{"compound": "bare TiN(100)", "system": "reaction [C5H7O2]* + WCl5 → Cl* + [C5H7O2]WCl4* at a full inhibitor layer of acetylacetone (enol) (bound by Hacac → C5H7O2* + ½ H2; 3.4 per nm²), 1.78 nm² cell, gas at 10 Pa", "method": "transition-state theory on rev-vdW-DF2//r2SCAN+rVV10", "remark": "not checked against measurements; each molecule is taken to wait as the bound ion; the adsorbed precursor is ionized, so this holds only at about one per cell; with estimated vibrations", "Arrhenius activation energy of the reaction from the adsorbed state at 400 °C [eV]": 2.24, "common logarithm of the forward reaction rate coefficient (per second, from the adsorbed state) at 400 °C": -6.2, "base-10 logarithm of the per-site forward rate in s⁻¹ at 400 °C, assuming no reverse reaction": -9.7}